Simulation summary

| Formula | Case | Functional | Remark | Energetically favored charge state with the Fermi level at the top of the valence band of amorphous InGaZnO₄ [e] | Stable charge state at the CBM of amorphous InGaZnO₄ [e] |
|---|---|---|---|---|---|
| near-interfacial Cu_i defect in an a-Al₂O₃/a-InGaZnO₄ stack | depth of 1.2 Å in amorphous InGaZnO₄ from interface 1, 4 O neighbor(s) in charge state +3, 3 O neighbor(s) in charge state +1 | TASK | one site in one model; shallow levels aren't counted | 2 | 1 |